First-principles data

Formula	Symmetry	System	Functional	Median free path of the heat carriers [nm]	Median heat-carrier speed [km s⁻¹]	Median τ$_{ph}$ (heat carriers) [ps]
GeP	R3m	at 300 K	r2SCAN+rVV10	180	3.1	52
V$_2$C	Pbcn	at 600 K	r²SCAN	36	3.4	13
BaB$_2$C$_2$	I4/mcm	at 300 K	r²SCAN	45	5.7	6.1
SrLa$_2$Se$_4$	Fd$\bar{3}$m	at 300 K	r2SCAN+rVV10	22	1.7	13